Computed values

1. cubic double perovskite strontium aluminum tantalate: r2SCAN atomic volume 11.8 Å³ per atom
2. Ag2CuSbTe4 (I-4, No. 82): HSE06 (remark: without spin-orbit coupling) computed bandgap energy 0.07 eV
3. SrNb8O14 (Pbam, No. 55), Na_i center: a hydrogen-like model (on r2SCAN's band mass) (remark: a hydrogen-like estimate) donor CTL below the CB minimum 0.03 eV, depth of the defect's deepest level from the nearer band edge 0.03 eV
4. Ti3WMo2B4(100) slab (Amm2, No. 38): r2SCAN E_surf 3.54 J/m²